Compound & Symmetry & Case & Method & Result \\
\hline
Sr3PdSn3Bi2 & P-62m & - & DFT-PBEsol & calculated bandgap energy 0.00 eV \\
triclinic In6HgTe4 & P-1 & (110) surface plane, 4.0 Å film & HSE12 & calculated Eg (direct) 1.425 eV \\
orthorhombic Cd3STe2 & Imm2 & (010) surface plane, 13.3 Å film & SCAN & calculated bandgap energy 1.34 eV \\
orthorhombic TaMnNiRh5 & Pmmm & - & r²SCAN+rVV10 & magnetic moment 0.49 Bohr magnetons per atom \\